DFT-r2SCAN predicts that As1 S2 Zr6 (space group Pnnm, orthorhombic) has a sulfur 3p occupation number per atom of 4.5 and a centroid of the occupied S 3p PDOS (E_F = 0) of -5.79 eV.

DFT-r2SCAN predicts that the scandium cobalt gallium silicide Sc₂Co₅GaSi₂ (space group P4/mbm, tetragonal) has a scandium 3d occupation number per atom of 1.9, a centroid of the occupied Sc 3d PDOS (E_F = 0) of -2.36 eV, a cobalt 3d occupation number per atom of 7.9, a centroid of the occupied Co 3d PDOS (E_F = 0) of -2.23 eV, a gallium 4s occupation number per atom of 1.2 and a centroid of the occupied Ga 4s PDOS (E_F = 0) of -7.17 eV.

DFT-r2SCAN gives the titanium molybdenum tin carbide Ti₂Mo₄Sn₃C₃ (space group C2/c, monoclinic) a tin 5p occupation number per atom of 2.7, a centroid of the occupied Sn 5p PDOS (E_F = 0) of -3.90 eV, a carbon 2p occupation number per atom of 3.2 and a centroid of the occupied C 2p PDOS (E_F = 0) of -4.96 eV.

r2SCAN+rVV10 gives Ac1 I1 Li1 N1 (space group R3m, rhombohedral) an actinium 6d occupation number per atom of 1.7, an Ac 6d-band center vs. VBM (occupied states) of -1.94 eV, an actinium 5f occupation number per atom of 0.4, an Ac 5f-band center vs. VBM (occupied states) of -1.78 eV, a nitrogen 2p occupation number per atom of 4.0 and a N 2p-band center vs. VBM (occupied states) of -0.87 eV.

DFT-r2SCAN predicts that the barium bismuth tin oxide Ba₄BiSn₃O₁₂ (space group Im-3m, cubic) has a barium 5p occupation number per atom of 5.9, a centroid of the occupied Ba 5p PDOS (E_F = 0) of -11.90 eV, a bismuth 6s occupation number per atom of 1.3, a centroid of the occupied Bi 6s PDOS (E_F = 0) of -8.92 eV, a bismuth 6p occupation number per atom of 1.2 and a centroid of the occupied Bi 6p PDOS (E_F = 0) of -5.58 eV.

DFT-r2SCAN gives the calcium magnesium copper germanide CaMgCuGe₂ (space group I-4m2, tetragonal) a copper 3d occupation number per atom of 9.8, a centroid of the occupied Cu 3d PDOS (E_F = 0) of -3.14 eV, a germanium 4s occupation number per atom of 1.6, a centroid of the occupied Ge 4s PDOS (E_F = 0) of -8.89 eV, a germanium 4p occupation number per atom of 3.8 and a centroid of the occupied Ge 4p PDOS (E_F = 0) of -2.80 eV.

DFT-r2SCAN gives Sr₄LaMg₅ intermetallic (space group P4/mmm, tetragonal) a lanthanum 5d occupation number per atom of 2.9, a centroid of the occupied La 5d PDOS (E_F = 0) of -1.06 eV, a lanthanum 4f occupation number per atom of 0.1 and a centroid of the occupied La 4f PDOS (E_F = 0) of -0.52 eV.

r2SCAN+U gives Fe1 La1 O6 Sn1 Sr1 (space group Pc, monoclinic) a tin 5s occupation number per atom of 0.6, a Sn 5s-band center vs. VBM (occupied states) of -6.68 eV, a tin 5p occupation number per atom of 0.9, a Sn 5p-band center vs. VBM (occupied states) of -3.92 eV, an oxygen 2p occupation number per atom of 5.1 and an O 2p-band center vs. VBM (occupied states) of -2.12 eV.

DFT-r2SCAN predicts that FePt4ZnGa2 (space group P4/mmm) has an iron 3d occupation number per atom of 6.5, a centroid of the occupied Fe 3d PDOS (E_F = 0) of -3.74 eV, a platinum 5d occupation number per atom of 9.1, a centroid of the occupied Pt 5d PDOS (E_F = 0) of -3.87 eV, a zinc 3d occupation number per atom of 10 and a centroid of the occupied Zn 3d PDOS (E_F = 0) of -7.83 eV.

DFT-r2SCAN predicts that MoRh₆Zn intermetallic (space group P4/mmm, tetragonal) has a molybdenum 4d occupation number per atom of 5.0, a centroid of the occupied Mo 4d PDOS (E_F = 0) of -3.37 eV, a rhodium 4d occupation number per atom of 8.2, a centroid of the occupied Rh 4d PDOS (E_F = 0) of -2.86 eV, a zinc 3d occupation number per atom of 10 and a centroid of the occupied Zn 3d PDOS (E_F = 0) of -6.97 eV.

DFT-r2SCAN gives the lanthanum scandium oxide LaScO₃ (space group I4/mcm, tetragonal) a lanthanum 5d occupation number per atom of 1.1, a La 5d-band center vs. VBM (occupied states) of -2.29 eV, a lanthanum 4f occupation number per atom of 0.2, a La 4f-band center vs. VBM (occupied states) of -1.36 eV, a scandium 3d occupation number per atom of 1.2 and a Sc 3d-band center vs. VBM (occupied states) of -2.35 eV.

DFT-r2SCAN predicts that Zr2NbIr (space group P4/mmm) has a zirconium 4d occupation number per atom of 3.0, a centroid of the occupied Zr 4d PDOS (E_F = 0) of -2.03 eV, a niobium 4d occupation number per atom of 4.4, a centroid of the occupied Nb 4d PDOS (E_F = 0) of -1.38 eV, an iridium 5d occupation number per atom of 7.9 and a centroid of the occupied Ir 5d PDOS (E_F = 0) of -3.07 eV.